Simulation summary

At the r2SCAN level, LaCu2Ag in Cmcm shows a plasma frequency of 3.65 eV, a √⟨v_F²⟩ of 4.64 ×10⁵ m/s, an interconnect figure of merit ρλ of 18.3 ×10⁻¹⁶ Ω m², a minimum plasma energy ħω_p of 3.34 eV, a largest principal plasma frequency of 3.88 eV and a resistivity × MFP along the best axis of 15.7 ×10⁻¹⁶ Ω m².
According to r2SCAN, orthorhombic Al8Zn2Cu3 in Cmmm has a volume of 15.6 Å^3/atom.
At the r²SCAN+rVV10 level, trigonal ScPbKCl6 in P-31c shows a main component Vzz of the EFG tensor at K of 0.30 ×10²¹ V/m², a K-site field-gradient asymmetry parameter of 0.00, a K NQCC (absolute value) of 0.436 MHz, a maximum potassium nuclear quadrupole resonance (NQR) frequency of 0.218 MHz, a main component Vzz of the EFG tensor at Pb of 7.52 ×10²¹ V/m² and a Pb-site field-gradient asymmetry parameter of 0.00.
According to r2SCAN, CaInAlF6 in P312 has an electron band mass of 0.99 m_0.